Simulation summary

compound & case & method & remark & result \\
\hline
NH$_3$ attack in aqueous solution that breaks the Si–Si bond of the silicon model compound SiH$_3$-SiH$_3$ & microsolvated by 3 extra waters, 1 mol/L etchant, direct reaction without forming an adduct, not the most favorable path found & PBE0-D3(BJ)/SMD//B3LYP-D4 & this method missed its lab check; rough, as a constrained structure stands in for a saddle & maximum Gibbs energy rise from the reactants or any minimum to a later transition state at 25 °C 144.9 kJ mol⁻¹ \\
HF-induced splitting of Ga(OH)$_2$(H$_2$O)-AsH$_2$ (GaAs model cluster) at its Ga–As bond under aqueous conditions & explicit solvation +1 H₂O, etchant 1 mol·L⁻¹, initial binding of the incoming group at the metal & PBE0-D3(BJ)/SMD//B3LYP-D4 & this method missed its lab check; the metal has fewer neighbors than in many solids, so may react far more easily than its film; the metal may hold too few waters; ωB97M-V's barriers on metals are below measured ones & maximum Gibbs energy rise from the reactants or any minimum to a later transition state at 25 °C 65.2 kJ mol⁻¹; log10 of the Eyring rate constant per bond (s⁻¹) at 25 °C and 1 M etchant 1.4 \\
H$_3$PO$_4$-induced splitting of Si(OH)$_3$-OSi(OSiH$_3$)$_3$ (SiO$_2$ model cluster) at its Si–O bond under aqueous conditions & 3 additional explicit H₂O, etchant at 1 mol L⁻¹, alternative pathway (associative) rather than the lowest found & ωB97M-V/SMD//B3LYP-D4 & this method missed its lab check & maximum Gibbs energy rise from the reactants or any minimum to a later transition state at 25 °C 75.0 kJ mol⁻¹ \\
wet-etch step in which aqueous H$_3$O⁺ cleaves the Si-Si bond of the Si cluster model SiH(SiH$_3$)F-SiH$_3$ by acid hydrolysis & 3 additional explicit water molecules, 1 M etchant, associative mechanism & ωB97M-V/SMD//B3LYP-D4 & this method missed its lab check; probably too high, as the hydronium must stay beside the bond & maximum Gibbs energy rise from the reactants or any minimum to a later transition state at 25 °C 157.8 kJ mol⁻¹; log10 of the Eyring rate constant per bond (s⁻¹) at 25 °C and 1 M etchant -14.8; per-bond log_10(k$_{TST}$/L mol⁻¹ s⁻¹) at 25 °C in the dilute limit -14.8 \\
aqueous oxidation of the Si-Si bond of SiF3-SiH2PH2 (a cluster model of phosphorus-doped silicon) by H2O2 & extra explicit H2O: 3, etchant: 1 mol/L, reaction type: multistep oxidation & r2SCAN-D4/SMD//B3LYP-D4 & this method missed its lab check & maximum Gibbs energy rise from the reactants or any minimum to a later transition state at 25 °C 31.6 kJ mol⁻¹; log10 of the Eyring rate constant per bond (s⁻¹) at 25 °C and 1 M etchant 7.3 \\
H$_3$O⁺-promoted hydrolysis of the Si–O bond in the Sn silicate model cluster Si(OH)$_3$-OSn(OH)$_3$ in water & 3 additional explicit H₂O, etchant at 1 mol L⁻¹, alternative pathway (associative) rather than the lowest found & ωB97M-V/SMD//B3LYP-D4 & this method missed its lab check; the metal has fewer neighbors than in many solids, so may react far more easily than its film; the metal may hold too few waters; forms with a further bridge, which can be much lower, were left out & maximum Gibbs energy rise from the reactants or any minimum to a later transition state at 25 °C 64.5 kJ mol⁻¹ \\
H$_3$PO$_4$-induced splitting of Si(OSiH$_3$)(OH)$_2$-OSiH$_3$ (SiO$_2$ model cluster) at its Si–O bond under aqueous conditions & 4 additional explicit water molecules, 1 M etchant, associative mechanism & LC-ωPBE-D3(BJ)/SMD//B3LYP-D4 & this method missed its lab check & maximum Gibbs energy rise from the reactants or any minimum to a later transition state at 25 °C 66.4 kJ mol⁻¹; log10 of the Eyring rate constant per bond (s⁻¹) at 25 °C and 1 M etchant 1.2 \\
Ge–O bond breaking by HF(aq) in the oxide of SiGe modeled as a Ge(OH)$_3$-OSiH$_3$ cluster & no added explicit waters, c(etchant) = 1 mol dm⁻³, via an associative pathway & r2SCAN-D4/SMD//B3LYP-D4 & this method missed its lab check & maximum Gibbs energy rise from the reactants or any minimum to a later transition state at 25 °C 71.9 kJ mol⁻¹; log10 of the Eyring rate constant per bond (s⁻¹) at 25 °C and 1 M etchant 0.2 \\